Calculations on Sc₂GeSe (I4₁/amd, #141) (temperature: 300, grain: 20) with hybrid DFT (HSE06) (remark: without scattering by electrons; metallic, and in good metals electrons carry most of the heat; the lattice part leaves out scattering by electrons, so may be too high) yield a highest principal lattice thermal conductivity at 300 K from the Peierls–Boltzmann equation with the HSE06 hybrid functional of 25.60 W/mK, a direction-averaged LTC in the isotopically pure limit at 300 K (phonon BTE at the HSE06 level) of 24.40 W/mK, an a-axis lattice thermal conductivity at 300 K (BTE, HSE06) of 25.60 W/mK, a κ_L along b at 300 K (BTE, HSE06) of 25.60 W/mK and a component of the lattice thermal conductivity tensor along c at 300 K (DFT-HSE06, BTE) of 15.79 W/mK. Calculations on Ca₄GeO₆ (R3̄c, #167) with hybrid DFT (HSE06) yield a highest principal lattice thermal conductivity at 300 K from the Peierls–Boltzmann equation with the HSE06 hybrid functional of 6.25 W/mK. Calculations on Cd₃BeSe₄ (I4̄2m, #121) (temperature: 300) with hybrid DFT (HSE06) yield a highest principal lattice thermal conductivity at 300 K from the Peierls–Boltzmann equation with the HSE06 hybrid functional of 5.85 W/mK, a direction-averaged LTC in the isotopically pure limit at 300 K (phonon BTE at the HSE06 level) of 5.82 W/mK, a relative contribution of four-phonon processes to the scattering of heat-carrying modes at 300 K, from the Boltzmann transport equation with HSE06 of 16.9 %, a mean free path above which phonons carry half of the heat at 300 K (Boltzmann transport, HSE06) of 112.4 nm, an a-axis lattice thermal conductivity at 300 K (BTE, HSE06) of 5.85 W/mK and a κ_L along b at 300 K (BTE, HSE06) of 5.85 W/mK. With hybrid DFT (HSE06), we obtain for MgBe₂Se₃ (Cc, #9) a highest principal lattice thermal conductivity at 300 K from the Peierls–Boltzmann equation with the HSE06 hybrid functional of 20.38 W/mK. Calculations on Ba2Hf7O16 (R-3) with hybrid DFT (HSE06) yield a highest principal lattice thermal conductivity at 300 K from the Peierls–Boltzmann equation with the HSE06 hybrid functional of 5.97 W/mK. With hybrid DFT (HSE06), we obtain for Ca₅Si₂N₆ (C2/c, #15) a highest principal lattice thermal conductivity at 300 K from the Peierls–Boltzmann equation with the HSE06 hybrid functional of 2.66 W/mK. Calculations on Mn₂FeCr₃O₈ (R3̄m, #166) (temperature: 300) with hybrid DFT (HSE06) (remark: without scattering by spins) yield a highest principal lattice thermal conductivity at 300 K from the Peierls–Boltzmann equation with the HSE06 hybrid functional of 26.46 W/mK, a direction-averaged LTC in the isotopically pure limit at 300 K (phonon BTE at the HSE06 level) of 26.45 W/mK, an a-axis lattice thermal conductivity at 300 K (BTE, HSE06) of 26.46 W/mK, a κ_L along b at 300 K (BTE, HSE06) of 26.46 W/mK and a component of the lattice thermal conductivity tensor along c at 300 K (DFT-HSE06, BTE) of 26.13 W/mK. With hybrid DFT (HSE06), we obtain for ordered Sn₀.₂₅Ge₀.₂₅Si₀.₅ (I4̄2d, #122) a highest principal lattice thermal conductivity at 300 K from the Peierls–Boltzmann equation with the HSE06 hybrid functional of 59.10 W/mK.